DFT results

Boltzmann equation in PET-MAD, on a structure that the potential relaxed and DFT didn't run on HfSn2O6 (space group P4_2/mnm, #136), temperature: 300 finished: average lattice thermal conductivity at 300 K from the Boltzmann transport equation with a machine-learned potential = 25.42 W/m-K, κph at 300 K along the most thermally conductive direction, from the BTE using a machine learning potential (MLP) = 26.90 W/m-K, phonon thermal conductivity κph in the direction where it is lowest, from the Boltzmann equation with an ML potential at 300 K = 24.68 W/m-K, ratio of κL along the most conductive direction to that along the least conductive at 300 K (Boltzmann transport, ML interatomic potential) = 1.09, isotopically pure mean κL at 300 K (MLIP, BTE) = 26.12 W/m-K, mean frequency-normalised phonon linewidth at 300 K from MLIP-based Boltzmann transport = 0.89 %
G0W0@r2SCAN run on Y4As3Se (space group I4/mmm, #139) finished: hot-electron lifetime at 2 eV (G0W0) = 6.8 fs, G0W0 electron inelastic mean free path at 2 eV = 4.7 nm, G0W0 electron inelastic mean free path at 5 eV = 1.2 nm, G0W0 hole lifetime at 2 eV = 16.7 fs, inelastic mean free path (IMFP) of 2 eV holes from G₀W₀ = 7.2 nm
HSE06 run on LiScSn3O8 (space group P63mc) finished: calculated E_gap = 4.47 eV
r2SCAN+rVV10 run on Ge4Re3Te3 (space group Im-3m) finished: density = 10.78 g cm⁻³, energy relative to the most stable decomposition products = 171 meV atom⁻¹, E_coh = 4.68 eV/atom
r2SCAN+rVV10 run on Ba4Ga2Bi3P3 (space group Ama2, #40) finished: density = 6.15 g cm⁻³, energy relative to the most stable decomposition products = 100 meV atom⁻¹, E_coh = 3.63 eV/atom, density of states at the Fermi level = 0.17 per eV per atom
r2SCAN run on Cs4CdGa12Bi6P4 (space group I-43m, #217) finished: V/N = 26.9 Å^3/atom
r2SCAN run on LiMgAsS4 (space group I-4) finished: B0 = 27 GPa
Boltzmann equation in r2SCAN+U run on AgCu3O4 (space group P4_2/m, #84) (remark: without scattering by spins) finished: ratio of the largest to the smallest principal lattice thermal conductivity at 300 K in r2SCAN with a Hubbard U correction = 1.2, r2SCAN+U phonon thermal conductivity at 300 K in the direction of poorest heat conduction = 19.28 W/m-K, r2SCAN+U BTE lattice thermal conductivity κ_lat at 300 K, averaged over x, y and z = 20.45 W/m-K